Crystal  Space group  Functional  Mean electron effective mass [m_e]
Cd4Hg2MgZnTe8  P1  PBEsol  0.04